formula & space group & theory & result \\
\hline
HgZn3Se4 & Pmn21 & AMSET without the carriers' screening of phonons (r2SCAN's bands fitted to HSE06's, with spin-orbit coupling) & ratio of POP to total scattering rate for holes in the pristine crystal at T = 600 K 97 %; ratio of the maximum p-type power factor along the best axis to the worst-axis power factor at the same carrier concentration (AMSET, 600 K) 1.1; doping-optimised p-type AMSET power factor along the most favourable axis at 600 K 6.8 μW/(cm K²); σ (p = 10¹⁹ cm⁻³, 600 K, AMSET) 13 S/cm; AMSET-calculated mobility at 600 K for a hole concentration of 10¹⁹ cm⁻³ 8 cm²/(V s) \\
CaGa intermetallic & Cmcm & Meep, on r2SCAN & wire-grid ER (365 nm) 17.6 dB; wire grid polariser transmission at 365 nm 62 % \\
MgSeO₄ & Cmcm & r2SCAN+rVV10 & bulk modulus B 72 GPa \\
HfTa₂N (hafnium tantalum nitride) & P4/nmm & Meep, on r2SCAN & wire-grid polarizer extinction ratio at 365 nm 20.7 dB; transmission of the wire grid at 365 nm 65 % \\
CH₂ClF & P2₁ & rev-vdW-DF2 & crystallographic density D_x 1.70 g cm⁻³; ΔE vs. competing phases 226 meV atom⁻¹ \\
Cu₃AsSe₂S₂ & Pmn2₁ & DFT-r2SCAN & average volume per atom 19.6 Å3/atom \\
NaGdTi₂O₆ (sodium gadolinium titanium oxide) & Pmc2₁ & r2SCAN+U & formation energy from the elements -3.33 eV atom⁻¹ \\
perovskite TlCrO₃ & - & Meep, on r2SCAN+U with the gap of HSE06 & wire-grid polarizer extinction ratio at 193 nm 43.7 dB; transmission of the wire grid at 193 nm 27 % \\